r2SCAN run on FeCoBe2 [I4/mmm], (100) slab finished: work function = 4.55 eV
r2SCAN run on La2Cu2Te [R-3m], (0001) slab finished: work function = 4.46 eV
r2SCAN run on Sc2InGa2 [P4/mbm], (301) slab finished: work function = 4.07 eV
r2SCAN run on YIrAl [Pnma], (112) surface finished: work function = 3.68 eV
r2SCAN run on BaCuGa [P2_13], (110) slab finished: work function = 2.26 eV
r2SCAN+rVV10 run on molybdenum tetraboride [P6_3/mmc], (10-11) slab finished: work function = 5.15 eV
r2SCAN run on TiCuSi [Pnma], (013) slab finished: work function = 4.32 eV
PBEsol run on zirconium silicon sulfide [P4/nmm], (001) slab finished: work function = 4.69 eV
r2SCAN run on Zr3Nb2Ga3C [P63/mcm], (10-10) surface finished: work function = 4.90 eV
r2SCAN+rVV10 run on Cs6NaPb5Br18 [P-1], (-212) surface finished: work function = 6.45 eV
r2SCAN run on Re2C [P63/mmc], (20-21) surface finished: work function = 5.06 eV
r2SCAN run on Sc4AlN3 [Pmmn], (011) surface finished: work function = 3.19 eV
r2SCAN run on TaGa3 [P6/mmm], (10-10) slab finished: work function = 4.76 eV
r2SCAN+rVV10 run on Pt3Ag2Au4 [P-3m1], (01-12) surface finished: work function = 5.19 eV
r2SCAN run on La3Mg3Ni2Cu [P-62m], (10-10) slab, without spin polarization finished: work function = 2.48 eV
r2SCAN run on Co2FeSi [Cmcm], (010) slab finished: work function = 4.88 eV